Computed values

F1 Li1 O2 Se1 (space group P2$_{1}$/m, #11) by SevenNet-0 (machine-learned potential) (remark: doubtful: it relaxed to a cell whose proportions differ from the given one's by over 8%) => lowest optical phonon at the zone centre (negative if imaginary) 59.39 cm⁻¹
Ag1 In5 (space group Cmmm, #65), -0.8% (100) biaxial strain by GGA-PBEsol => volume 23.4 Å³ per atom
Sc3CoCu2Al3 (space group P-62m) by GGA-PBEsol => formation energy -0.49 eV per atom
C4 F12 O5 Sb2 (space group C2/c, #15) by r2SCAN+D3(BJ) => lowest optical phonon at the zone centre (negative if imaginary) 31.60 cm⁻¹